First-principles data

According to optB88-vdW//rev-vdW-DF2, the reaction CH3NH2* → CH3NH* + H* on Si-terminated C49-TiSi2(021) (axes a < c < b) (remark: not checked against measurements) has an energy of reaction with all species adsorbed separately of -0.94 eV. At the scalar-relativistic r2SCAN level, an isolated pair of neutral Fe and Cs atoms (lowest electronic state found, the interaction energy over the bare nuclei's repulsion) (remark: not checked against measurements) shows a screening function at an interatomic distance of 0.3 Å of 0.128, a screening function at an interatomic distance of 0.35 Å of 0.101, a screening function at an interatomic distance of 0.4 Å of 0.0807, a screening function at an interatomic distance of 0.45 Å of 0.0648, a screening function at an interatomic distance of 0.5 Å of 0.0514 and a screening function at an interatomic distance of 0.6 Å of 0.0333. According to r2SCAN+rVV10, HfCl4 on the bare p(2×2)-reconstructed Ge(100) surface with buckled dimers (molecular adsorbate, areal density 0.78 nm⁻²) (remark: this method missed its lab check) has a ΔE_ads (negative means binding) of -1.16 eV. At the r2SCAN level, Al substituting for Co at the Σ9 (221)[1-10] symmetric tilt grain boundary in fluorite CoSi2 (substituted for Co where the boundary is most open, one solute atom per 1.27 nm² of grain boundary) (remark: not checked against measurements) shows an E_seg relative to a substitutional site in bulk CoSi2 (negative if bound) of -0.81 eV.